Task: estimate the r²SCAN+rVV10 result for 5-atom Mn cluster on CH3-covered Si(111) with full coverage of one CH3 on each top-layer Si atom (remark: this method missed its lab check; reactions weren't searched for, so a lower one may exist).
Answer: energy of a form that breaks surface bonds, relative to the lowest intact form -4.05 eV